First-principles data

When the aqueous conversion of [InCl4(H2O)2]⁻ (distorted octahedral, singlet) to [InCl4]⁻ (tetrahedral, singlet) (balanced by liquid water) is calculated with ωB97M-V/SMD//B3LYP-D4 with no outer waters (remark: not checked against measurements), the standard Gibbs energy change at 25 °C is -12.0 kJ/mol.
When the aqueous conversion of [MoO2(C2O4)2]²⁻ (distorted octahedral, singlet, ligand bound by 4 carboxyl O) to [MoO2(C2HO4)(C2O4)(OH)]²⁻ (octahedral, singlet, ligand bound by 3 carboxyl O, protonated at carboxyl O) (balanced by liquid water; ligand, in any protonation state: oxalate) is calculated with ωB97M-V/SMD//B3LYP-D4 with no outer waters (remark: not checked against measurements), the standard Gibbs energy change at 25 °C is 24.9 kJ/mol.
We ran ωB97M-V/SMD//B3LYP-D4 with 12 explicit outer waters and a learned potential's vibrations on the aqueous conversion of [LaF(H2O)8]²⁺ (tricapped trigonal prismatic, singlet) to [LaF(H2O)7]²⁺ (dodecahedral, singlet) (balanced by liquid water) (remark: not checked against measurements; unsure by about 10 kJ/mol) and found that its standard Gibbs energy change at 25 °C is 30.0 kJ/mol.
We ran PBE0-D3(BJ)/SMD//B3LYP-D4 with no outer waters on the aqueous conversion of [MoO2(O2)(H2O)2] (roughly trigonal prismatic, singlet, ligand bound by 2 O) to [MoO(O2)(OH)2(H2O)] (octahedral, singlet, ligand bound by 2 O) (balanced by liquid water; ligand, in any protonation state: peroxide) (remark: not checked against measurements) and found that its standard Gibbs energy change at 25 °C is 2.1 kJ/mol.
We ran LC-ωPBE-D3(BJ)/SMD//B3LYP-D4 with no outer waters on the aqueous conversion of [Ga(C4H4O6)(H2O)4]⁺ (octahedral, singlet, ligand bound by 1 alcohol O and 1 carboxyl O, protonated at alcohol O and carboxyl O) to [Ga(C4H4O6)(H2O)3]⁺ (octahedral, singlet, ligand bound by 1 alcohol OH and 2 carboxyl O, protonated at alcohol O and coordinated alcohol O) (balanced by liquid water; ligand, in any protonation state: L-tartrate) (remark: not checked against measurements) and found that its standard Gibbs energy change at 25 °C is -0.3 kJ/mol.
We ran ωB97M-V/SMD//B3LYP-D4 with no outer waters on the aqueous conversion of [Ni(C3H5O3)(H2O)4]⁺ (octahedral, triplet, ligand bound by 1 alcohol OH and 1 carboxyl O, protonated at coordinated alcohol O) to [Ni(C3H5O3)(H2O)5]⁺ (octahedral, triplet, ligand bound by 1 carboxyl O, protonated at alcohol O) (balanced by liquid water; ligand, in any protonation state: L-lactate) (remark: not checked against measurements) and found that its standard Gibbs energy change at 25 °C is 8.7 kJ/mol.
When the aqueous conversion of [GeF(OH)3(H2O)] (trigonal bipyramidal, singlet) to [GeF(OH)3(H2O)2] (octahedral, singlet) (balanced by liquid water) is calculated with ωB97M-V/SMD//B3LYP-D4 with 12 explicit outer waters and a learned potential's vibrations (remark: not checked against measurements; unsure by about 10 kJ/mol), the standard Gibbs energy change at 25 °C is 15.0 kJ/mol.
We ran ωB97M-V/SMD//B3LYP-D4 with 12 explicit outer waters and a learned potential's vibrations on the aqueous conversion of [Pb(NH3)3(H2O)2]²⁺ (square pyramidal, singlet) to [Pb(NH3)3(H2O)]²⁺ (seesaw, singlet) (balanced by liquid water) (remark: not checked against measurements; unsure by about 10 kJ/mol) and found that its standard Gibbs energy change at 25 °C is 4.0 kJ/mol.
When the aqueous conversion of [VO(C2HO4)(OH)(H2O)2]⁺ (distorted octahedral, singlet, ligand bound by 2 carboxyl O, protonated at carboxyl O) to [VO2(C2H2O4)(H2O)3]⁺ (octahedral, singlet, ligand bound by 1 carboxyl O, protonated at carboxyl O ×2) (balanced by liquid water; ligand, in any protonation state: oxalate) is calculated with PBE0-D3(BJ)/SMD//B3LYP-D4 with no outer waters (remark: not checked against measurements), the standard Gibbs energy change at 25 °C is 6.0 kJ/mol.
We ran ωB97M-V/SMD//B3LYP-D4 with no outer waters on the aqueous conversion of [W(OH)5(H2O)]⁻ (distorted octahedral, triplet) to [WO(OH)3]⁻ (square planar, singlet) (balanced by liquid water) (remark: not checked against measurements) and found that its standard Gibbs energy change at 25 °C is 3.0 kJ/mol.
We ran ωB97M-V/SMD//B3LYP-D4 with no outer waters on the aqueous conversion of [In(C5HF6O2)(H2O)4]²⁺ (octahedral, singlet, ligand bound by 2 carbonyl O) to [In(C5HF6O2)(H2O)6]²⁺ (square antiprismatic, singlet, ligand bound by 2 carbonyl O) (balanced by liquid water; ligand, in any protonation state: hexafluoroacetylacetonate) (remark: not checked against measurements) and found that its standard Gibbs energy change at 25 °C is 20.2 kJ/mol.
We ran r2SCAN-D4/SMD//B3LYP-D4 with no outer waters on the aqueous conversion of [Co(C2H3O2)(H2O)5]²⁺ (octahedral, singlet, ligand bound by 1 carboxyl O) to [Co(C2H4O2)(OH)(H2O)4]²⁺ (octahedral, quintet, ligand bound by 1 carboxyl O, protonated at carboxyl O) (balanced by liquid water; ligand, in any protonation state: acetate) (remark: not checked against measurements) and found that its standard Gibbs energy change at 25 °C is 38.1 kJ/mol.
We ran LC-ωPBE-D3(BJ)/SMD//B3LYP-D4 with no outer waters on the aqueous conversion of [Fe(C7H3NO4)(H2O)3]⁺ (distorted octahedral, sextet, ligand bound by 2 carboxyl O and 1 ring N) to [Fe(C7H3NO4)(H2O)4]⁺ (pentagonal bipyramidal, sextet, ligand bound by 2 carboxyl O and 1 ring N) (balanced by liquid water; ligand, in any protonation state: dipicolinate) (remark: not checked against measurements) and found that its standard Gibbs energy change at 25 °C is 18.6 kJ/mol.
When the aqueous conversion of [HfCl(H2O)7]³⁺ (dodecahedral, singlet) to [HfCl(H2O)8]³⁺ (capped square antiprismatic, singlet) (balanced by liquid water) is calculated with PBE0-D3(BJ)/SMD//B3LYP-D4 with no outer waters (remark: not checked against measurements), the standard Gibbs energy change at 25 °C is 30.8 kJ/mol.
When the aqueous conversion of [VO2F2]⁻ (tetrahedral, singlet) to [VO2F2(H2O)2]⁻ (octahedral, singlet) (balanced by liquid water) is calculated with r2SCAN-D4/SMD//B3LYP-D4 with no outer waters (remark: not checked against measurements), the standard Gibbs energy change at 25 °C is 29.6 kJ/mol.
When the aqueous conversion of [ZrF5(H2O)]⁻ (octahedral, singlet) to [ZrF5(H2O)2]⁻ (pentagonal bipyramidal, singlet) (balanced by liquid water) is calculated with ωB97M-V/SMD//B3LYP-D4 with no outer waters (remark: not checked against measurements), the standard Gibbs energy change at 25 °C is 16.5 kJ/mol.
We ran r2SCAN-D4/SMD//B3LYP-D4 with no outer waters on the aqueous conversion of [Mg(C4H4O6)(H2O)5] (octahedral, singlet, ligand bound by 1 carboxyl O, protonated at alcohol O ×2) to [Mg(C4H4O6)(H2O)3] (octahedral, singlet, ligand bound by 1 alcohol OH and 2 carboxyl O, protonated at alcohol O and coordinated alcohol O) (balanced by liquid water; ligand, in any protonation state: L-tartrate) (remark: not checked against measurements) and found that its standard Gibbs energy change at 25 °C is 1.0 kJ/mol.
We ran ωB97M-V/SMD//B3LYP-D4 with 12 explicit outer waters and a learned potential's vibrations on the aqueous conversion of [Cu(C2H3N3)(H2O)2]⁺ (T-shaped, singlet, ligand bound by 1 ring N, protonated at ring N) to [Cu(C2H3N3)(H2O)3]⁺ (tetrahedral, singlet, ligand bound by 1 ring N, protonated at ring N) (balanced by liquid water; ligand, in any protonation state: 1,2,4-triazole) (remark: not checked against measurements; unsure by about 10 kJ/mol; a structure keeps a stray imaginary mode) and found that its standard Gibbs energy change at 25 °C is 29.0 kJ/mol.
When the aqueous conversion of [Al(C2H7O7P2)(H2O)4]²⁺ (octahedral, singlet, ligand bound by 2 phosphoryl O, protonated at alcohol O and phosphoryl O ×3) to [Al(C2H7O7P2)(H2O)5]²⁺ (octahedral, singlet, ligand bound by 1 phosphoryl O, protonated at alcohol O and phosphoryl O ×3) (balanced by liquid water; ligand, in any protonation state: 1-hydroxyethane-1,1-diphosphonate) is calculated with r2SCAN-D4/SMD//B3LYP-D4 with no outer waters (remark: not checked against measurements), the standard Gibbs energy change at 25 °C is -5.9 kJ/mol.
We ran ωB97M-V/SMD//B3LYP-D4 with no outer waters on the aqueous conversion of [WO2(C4H3O6)(OH)(H2O)]²⁻ (distorted octahedral, singlet, ligand bound by 1 alcohol O and 1 carboxyl O, protonated at alcohol O) to [WO2(C4H3O6)(OH)]²⁻ (octahedral, singlet, ligand bound by 1 alcohol O and 2 carboxyl O, protonated at alcohol O) (balanced by liquid water; ligand, in any protonation state: L-tartrate) (remark: not checked against measurements) and found that its standard Gibbs energy change at 25 °C is -15.7 kJ/mol.
We ran ωB97M-V/SMD//B3LYP-D4 with no outer waters on the aqueous conversion of [Zn(NH2OH)(OH)(H2O)4]⁺ (octahedral, singlet, ligand bound by 1 amine N, protonated at O on N) to [Zn(NH2OH)(OH)(H2O)3]⁺ (trigonal bipyramidal, singlet, ligand bound by 1 amine N, protonated at O on N) (balanced by liquid water; ligand, in any protonation state: hydroxylamine) (remark: not checked against measurements) and found that its standard Gibbs energy change at 25 °C is 6.5 kJ/mol.
We ran PBE0-D3(BJ)/SMD//B3LYP-D4 with no outer waters on the aqueous conversion of [Cu(H2PO4)(H2O)3] (roughly tetrahedral, singlet, ligand bound by 1 phosphoryl O, protonated at phosphoryl O ×2) to [Cu(H2PO4)(H2O)] (linear, singlet, ligand bound by 1 phosphoryl O, protonated at phosphoryl O ×2) (balanced by liquid water; ligand, in any protonation state: phosphate) (remark: not checked against measurements) and found that its standard Gibbs energy change at 25 °C is -14.5 kJ/mol.
We ran PBE0-D3(BJ)/SMD//B3LYP-D4 with no outer waters on the aqueous conversion of [Sc(HO2)(H2O)5]²⁺ (distorted pentagonal bipyramidal, singlet, ligand bound by 1 O and 1 OH, protonated at coordinated O) to [Sc(HO2)(H2O)7]²⁺ (dodecahedral, singlet, ligand bound by 1 O, protonated at O) (balanced by liquid water; ligand, in any protonation state: peroxide) (remark: not checked against measurements) and found that its standard Gibbs energy change at 25 °C is 51.3 kJ/mol.
We ran r2SCAN-D4/SMD//B3LYP-D4 with no outer waters on the aqueous conversion of [MoF4(OH)2]²⁻ (octahedral, triplet) to [MoOF4(H2O)]²⁻ (octahedral, singlet) (balanced by liquid water) (remark: not checked against measurements) and found that its standard Gibbs energy change at 25 °C is 104.1 kJ/mol.